First-principles data

* V_O+2H complex in a-InZnO (In:Zn = 2:1), averaged across sites: HSE06 + transition-state theory with r²SCAN prefactors (remark: a learned potential made the glass; not checked against measurements; in r2SCAN it would probably ionise first at some sites) common logarithm of the jump frequency in s⁻¹ for the lowest-barrier H migration step among metal cations, charge state 0, at 100 °C 1.0, common logarithm of the jump frequency in s⁻¹ for the lowest-barrier H migration step among metal cations, charge state 0, at 250 °C 4.4, common logarithm of the jump frequency in s⁻¹ for the lowest-barrier H migration step among metal cations, charge state 0, at 400 °C 6.4